## Ba$_3$Ge$_2$In$_2$(100) (space group Immm), slab thickness = 11.2 Å
DFT (PBEsol) results
work function: 3.18 eV

## Cu3NiTe4 (space group P-43m)
HSEsol results
theoretical band gap E$_g$: 0.00 eV

## As$_3$Ba$_4$PPt$_8$ (space group C222)
r2SCAN+D3(BJ) results
formation energy from the elements: -0.88 eV atom⁻¹

## PdCu4 (space group C2/m), Au substituting for Pd, 1 in 6
r2SCAN+rVV10 results
density of states within about 0.4 eV of the Fermi energy: 0.300 states/eV per atom

## CdHg2Zn2Te5 (space group I-4m2), (100) surface, 4.5 Å film
vdW-DF3-opt2 results
remark: doubtful: it includes the strain energy of another functional's geometry
specific surface energy: 0.27 J/m2

## RhNi4Al5 (space group P4/mmm), (101) surface, 8.5 Å film
r2SCAN meta-GGA results
avg. NN distance r$_{NN}$: 2.426 angstrom
vertical distance between the film's topmost and bottommost nuclei: 7.918 angstrom
separation of the closest pair of atoms: 2.348 angstrom

## Cr$_3$GaSe$_8$Zn$_2$ (space group R$\bar{3}$m)
HSE06 hybrid DFT results
remark: not the ground state
theoretical widest band gap in the vicinity of the Fermi level: 0.969 eV
theoretical electronic gap between occupied and empty levels: 0.969 eV
largest atomic spin magnetic moment: 3.118 μB

## As$_2$Mg$_2$Y (space group P$\bar{3}$m1)
PET-MAD-S 1.6 (machine-learned potential) results
second-order elastic constant C$_{44}$: 43.34 GPa
Voigt-Reuss-Hill Poisson ratio ν$_{VRH}$: 0.264
longitudinal wave velocity of the polycrystalline aggregate: 5.102 km/s
transverse elastic wave velocity in the polycrystal: 2.889 km/s
θ$_D$ from elastic constants: 339.3 K

## PtNi2Cu5 (space group Pbam), Zn substituting for Pt, 1 in 4
r2SCAN meta-GGA results
a-axis lattice constant: 5.093 angstrom
b lattice parameter: 10.18 angstrom
lattice parameter c: 3.582 angstrom
average bond length at the dopant site (12 nearest neighbors): 2.536 angstrom
relative change in volume per atom: -0.755 %

## CrIr$_2$ (space group P$\bar{6}$2m), neutral Ir monovacancy (V$_\text{Ir}$) (13-fold site), 27-atom supercell
HSE06 hybrid DFT results
density of states within about 0.4 eV of the Fermi energy: 0.678 states/eV per atom

## Nb$_2$PtSi$_2$ (space group C2/m), Co substitutional on Pt (Co$_\text{Pt}$), 1 in every 6 substituted
r2SCAN+rVV10 results
density of states within about 0.4 eV of the Fermi energy: 0.398 states/eV per atom

## Hf4TaSSe9 (space group P1)
r2SCAN+D3(BJ) results
density of states within about 0.4 eV of the Fermi energy: 0.252 states/eV per atom

## 3R delafossite CuO$_2$Y, Ge substitutional on Cu (Ge$_\text{Cu}$), 1 in every 7 substituted
r2SCAN meta-GGA results
total spin magnetic moment of the cell: 1 μB

## Ag2GeSTe2 (space group Cmc21), (100) surface, 6.5 Å film
DFT-LDA results
theoretical minimum vertical band gap: 0.893 eV

## AsHf (space group R3m)
optB86b-vdW results
density of states within about 0.4 eV of the Fermi energy: 0.296 states/eV per atom

## 312 MAX phase C$_2$Hf$_3$Sn, neutral C monovacancy (V$_\text{C}$), 36-atom supercell, referenced to the pure elements
r2SCAN meta-GGA results
formation enthalpy: 3.27 eV

## In$_4$Sb$_2$Te$_9$ (space group C2/m)
HSE06+D3(BJ) results
theoretical band gap E$_g$: 0.00 eV

## LiCaGaF6 (space group P312), (11-20) surface, 10.2 Å film
HSE06 hybrid DFT results
theoretical band gap E$_g$: 7.57 eV

## AcAsOZn(100) (space group P4/nmm), slab thickness = 8.3 Å
rSCAN results
ionization potential: 3.81 eV

## Cu$_2$Se$_3$Si (space group Cmc2$_1$)
r2SCAN+D4 results
CBM effective mass: 0.14 mₑ

## Ni$_6$S$_2$Si(100) (space group I4mm), slab thickness = 3.5 Å
r2SCAN+rVV10 results
density of states within about 0.2 eV of the Fermi energy: 1.015 states/eV per atom

## Pd$_4$Sc$_5$Zn(110) (space group P4/mmm), slab thickness = 6.9 Å
HSE06 hybrid DFT results
remark: doubtful: it includes the strain energy of another functional's geometry
specific surface energy: 1.28 J/m2

## RuRh4Pt7 (space group P-3m1)
PET-OMAD-S (machine-learned potential) results
polycrystalline shear modulus in the Voigt-Reuss-Hill approximation: 110.5 GPa
Hill Young's modulus E$_H$: 292.3 GPa
second-order elastic constant C$_{11}$: 441.8 GPa
second-order elastic constant C$_{12}$: 208.4 GPa
second-order elastic constant C$_{13}$: 178.1 GPa
second-order elastic constant C$_{33}$: 457.9 GPa

## CaAuCu4 (space group F-43m), neutral Ca-on-Au antisite, 24-atom cell
vdW-DF-cx results
density of states within about 0.4 eV of the Fermi energy: 0.422 states/eV per atom

## IrPdW$_6$ (space group Pm$\bar{3}$)
r2SCAN meta-GGA results
density of states within about 0.4 eV of the Fermi energy: 0.922 states/eV per atom
polycrystalline shear modulus in the Voigt-Reuss-Hill approximation: 84.15 GPa
Hill Young's modulus E$_H$: 231.7 GPa
E$_{mix}$ (ref. W$_3$Ir and W$_3$Pd, both Pm$\bar{3}$n): 5.815 meV/atom
Voigt-Reuss-Hill Poisson ratio ν$_{VRH}$: 0.377
longitudinal wave velocity of the polycrystalline aggregate: 4.785 km/s

## Rb2K2HgP2 (space group R-3m), S substituting for P, 1 in 8
r2SCAN+D3(BJ) results
remark: doubtful
total spin magnetic moment of the cell: 0.250 μB
largest atomic spin magnetic moment: 0.004 μB

## potassium hexafluoroarsenate(010) (space group C2/m), slab thickness = 15.4 Å
DFT-LDA results
theoretical minimum vertical band gap: 5.455 eV

## Al$_2$N$_4$SnZn (space group Pm)
DFT (PBEsol) results
directional harmonic mean hole mass ⟨1/m$_h$*⟩⁻¹: 0.493 mₑ
highest Γ-point phonon frequency of the simulation cell: 723.1 1/cm

## potassium cuprate(III), film, in (100) orientation,, ~9 Å thick
HISS results
CBM depth below vacuum: 2.45 eV

## FeSiTi (space group P$\bar{6}$2m), neutral Fe monovacancy (V$_\text{Fe}$), 27-atom supercell, referenced to the pure elements
r2SCAN meta-GGA results
formation enthalpy: 1.64 eV

## Cu$_2$InSn(100) (space group Pmmn), slab thickness = 8.1 Å
rMS-RPBEl results
remark: doubtful: it includes the strain energy of another functional's geometry
specific surface energy: 0.88 J/m2

## Ca2InGa3Al4 (space group P-4m2), neutral Ga vacancy (4-fold site), 40-atom cell, from the pure elements
DFT (PBEsol) results
formation enthalpy: 0.68 eV